DFT results

Compound	Symmetry	Case	Theory	Remark	Result	measured
chalcopyrite ZnSnAs2	I-42d	V substituting for Zn, 1 in 8	CAM-B3LYP	doubtful: the moment doesn't fit the electron count, so bands are partly filled on this k-mesh	calculated widest gap near the Fermi level 1.509 eV; calculated gap between filled and empty levels 0.000 eV; net spin moment of the cell 2.75 μB; largest spin moment on one atom 2.381 μB	undoped ZnSnAs2 (I-42d): band gap 0.73 eV
CoB(1 1 0) slab	I4_1/amd	4.1 Å film	SOGGA	doubtful: it includes the strain energy of another functional's geometry	surface energy 2.68 J/m2	-
VPO4F	P-1	neutral missing phosphorus atom (Va_{P}), 28-atom cell	PBE0-1/3	-	calculated gap between filled and empty levels 3.116 eV; net spin moment of the cell 1 μB; largest spin moment on one atom 0.496 μB	-
Pd3Ge	Pnma	(010) surface, 11.6 Å film	r2SCAN+SOC	-	work function 4.46 eV	-